First-principles data

compound & case & functional & remark & result \\
\hline
GaN(000-1):H & reaction SiH2Cl2(g) + H* → SiH2Cl* + HCl(g) (exchange with a surface group; the molecule's Cl atom bonds to the surface group's H atom, and the rest of the molecule stays on the surface) at a surface N atom, fractional H surface coverage 0.75, slab supercell with 1.05 nm² surface area per side & r2SCAN+rVV10 & not checked against measurements; the products lie above the transition state; the saddle covers only part of the step & ΔE‡ (from the adsorbed state) 0.09 eV; ΔETS with reactants at infinite separation as reference -1.57 eV; overall reaction barrier, maximum energy rise from any state to a subsequent state, including product desorption 1.95 eV \\
LaCl3(10-10) surface & reaction La* + Cl* + NH3(g) → La(NH2)* + HCl(g) at a top La atom (originally bonded to 8 Cl), 1.96 nm² surface cell & r2SCAN+rVV10 & not checked against measurements & ΔE of ligand uptake 1.25 eV \\